1. ordered TlAgTe₀.₅S₀.₅ (P2₁/m), (201) face: r2SCAN+rVV10 surface energy 0.4 J m-2
2. vanadium molybdenum nitride VMoN₂ (P6̄m2), (101̄1) face: r²SCAN surface energy 2.5 J m-2